Calculated properties

Task: estimate the r2SCAN+rVV10 result for ordered Hg0.5Zn0.5Se [Cm, no. 8] (at 300 K).
Answer: phonon frequency at which cumulative κ_lat reaches 50% of the total 43 cm^-1 and phonon frequency at which cumulative κ_lat reaches 90% of the total 98 cm^-1

Q: What does r²SCAN give for lutetium titanate [C2/m, no. 12] (at 300 K)?
A: The phonon frequency at which cumulative κ_lat reaches 50% of the total is 53 cm^-1 and the phonon frequency at which cumulative κ_lat reaches 90% of the total is 165 cm^-1.

Task: estimate the r2SCAN+U result for BiFeB2O6 [R-3, no. 148] (at 600 K).
Answer: phonon frequency at which cumulative κ_lat reaches 50% of the total 59 cm^-1 and phonon frequency at which cumulative κ_lat reaches 90% of the total 263 cm^-1

Q: What does r²SCAN give for RhPdAgO4 [Imma, no. 74] (at 300 K)?
A: The phonon frequency at which cumulative κ_lat reaches 50% of the total is 73 cm^-1 and the phonon frequency at which cumulative κ_lat reaches 90% of the total is 282 cm^-1.